{"formula": "monoclinic Na2Cr2HfS6", "sg": "C2/m", "xc": "r²SCAN", "cell volume per atom [A^3/atom]": 20}
{"formula": "tetragonal NbNi6Ga", "sg": "P4/mmm", "xc": "r²SCAN", "imaginary part of the interband dielectric function at 3 eV": 17, "imaginary part of the interband dielectric function at 5 eV": 7.5}
{"formula": "cubic Fr2KSmF6", "sg": "Fm-3m", "xc": "r²SCAN", "electron effective mass m* [m_e]": 0.43}
{"formula": "cubic RhPdAs", "sg": "F-43m", "xc": "r²SCAN", "reflectivity at 450 nm [%]": 37, "reflectivity at 550 nm [%]": 42, "reflectivity at 633 nm [%]": 57, "reflectivity at 650 nm [%]": 59}
{"formula": "Heusler Fe2MnSi", "xc": "r²SCAN", "d_NN(Fe–Mn) [Å]": 2.41, "d_NN(Fe–Si) [Å]": 2.41}
{"formula": "monoclinic Hg2VO3(AsO4)", "sg": "Cm", "xc": "r²SCAN", "hole effective mass at 22° from [101] [m_e]": 0.82, "m_h* along b [m_e]": 1.2, "effective hole mass m_h parallel to [10−1] [m_e]": 9.6}
{"formula": "tetragonal SrIrAs", "sg": "I41md", "xc": "r²SCAN", "ħω_p (intraband, unscreened) [eV]": 2.49, "lowest unscreened intraband plasma energy over electric-field directions [eV]": 2.40, "lowest plasmon frequency [eV]": 13.90, "solar energy absorption of an opaque layer [%]": 48, "visible light transmission (VLT) through a 10 nm film [%]": 32, "width of the hyperbolic frequency range [eV]": 0.00}
{"formula": "orthorhombic Pd5Se", "sg": "Cmmm", "xc": "r²SCAN", "CIE 1976 lightness": 84, "CIELAB a*": -1, "CIELAB b* (+ yellow, − blue)": 6, "metric chroma C*_ab": 6}